Computed values

1. MgGaAlO4 in C2/m, monoclinic, Ge_Ga center, 1/6 substitution: r²SCAN+D3(BJ)-ATM computed largest eigenvalue gap in the neighborhood of the Fermi level 2.924 eV, computed ε(lowest unoccupied) − ε(highest occupied) 0.394 eV
2. FeCoNi4 in P3m1, trigonal: r²SCAN+rVV10 density of electronic states g(E) within roughly 0.4 eV on either side of the Fermi level 1.023 states/eV per atom, spin polarization around the Fermi energy -72.73 %, highest spin magnetic moment among all atomic sites 2.865 μ_B
3. AuCu4Sn3 in Pmm2, neutral Sn vacancy (site 1 of 3), 32-atom cell: AM05 density of electronic states g(E) within roughly 0.4 eV on either side of the Fermi level 0.416 states/eV per atom
4. La3InGe in Fmmm, orthorhombic: HISS density of electronic states g(E) within roughly 0.2 eV on either side of the Fermi level 0.596 states/eV per atom
5. GaBP2 in P3m1, trigonal, V_Ga× center (site 2 of 2), supercell of 32 atoms: r2SCAN meta-GGA average outward displacement of the defect's nearest neighbors -0.230 Å, maximum change in position of a host atom 0.245 Å
6. Nb3Ru4Cu in I4/mmm, tetragonal, (100) face, d_slab = 4.4 Å: HSE06 hybrid DFT electron work function 4.51 eV
7. Sc5Sb3S in P63/mcm, hexagonal, In_Sc center (8-fold site), 3.33% In doping: DFT (PBEsol) density of electronic states g(E) within roughly 0.4 eV on either side of the Fermi level 0.683 states/eV per atom
8. Pt3Ni3Ge4 in Amm2, orthorhombic, V_Ge× center (next to 4 Ni and 4 Pt), 30 atoms per supercell, pure elements as reference: DFT (PBEsol) ΔEf 2.01 eV